- 4H-SiC in P63mc, As on Si's site next to N on C's site, in its lowest form at each charge: HSE06 (remark: the pair may not be bound; not checked against measurements) relaxation volume at charge +2, Fermi level at the top of the valence band -0.3 Å³, relaxation volume ΔV_rel of the +2 charge state, Fermi energy at the conduction band edge 0.4 Å³, dE_f/dε_∥ ((001) biaxial strain, tension positive, charge state +2, E_F = E_VBM) -66 meV/%, rate of change of the formation energy with uniaxial-stress tensile strain along [100], q = +2, Fermi energy at the valence band edge, lowest value over orientations -27 meV/%, max. dE_f/dε over orientations (uniaxial stress ∥ [100], tensile ε > 0, q = +2, E_F = E_VBM) -23 meV/%